Calculated properties

Calculations on Ca incorporated on the Sr sublattice in Sr₂HfZrO₆ (space group I4/m) (substituted fraction x = 1/6) with PET-OMat-S+D3(BJ) (machine-learned potential) yield a substitution energy E_sub of 0.3 eV. Calculations on ferroelectric LiTaO₃ (space group R3c) with GGA-PBEsol yield a formation enthalpy of -2.8 eV per atom. Experiment gives LiTaO3 (R3c) a formation enthalpy of -1419.2 kJ/mol, or -2.9418 eV/atom (hexagonal, 298 K). With r²SCAN, we obtain for a rutile HfO₂(110) slab (space group P4₂/mnm) (film thickness 13.8 Å) an ionisation energy of 7.7 eV. With r²SCAN, we obtain for Ga incorporated on the Si sublattice in ZrSiC₂ (space group R3m) (substituted fraction x = 1/7) an a of 3.335 angstrom, a c of 16.84 angstrom, a ⟨dNN⟩ (dopant site, 4-fold coordination) of 2.153 angstrom and a relative variation of the volume per atom of 1.248 %. Calculations on Ga₃InP₃As (space group P1) with GFN1-xTB (tight binding) yield a volume per atom of 23 Å3/atom. Calculations on a MgC₂(001) slab (space group I4/mmm) (film thickness 14.1 Å) with HSE06@PBE yield a calculated E_gap of 3.3 eV. With r2SCAN+rVV10, we obtain for the (110) surface of rutile (TiO₂) (film thickness 13.0 Å) (remark: doubtful: it includes the strain energy of another functional's geometry) a surface formation energy of 0.9 J/m^2. Experimentally, TiO2 (rutile, P42/mnm) has a mean surface energy of 2.2 J/m² (calorimetry). With DFT-LDA, we obtain for C substituting for N (site 2 of 2) in β-Si3N4 (space group P63/m) (1 in 16) (remark: doubtful: it includes the strain energy of another functional's geometry) a substitution energy E_sub of 4.4 eV.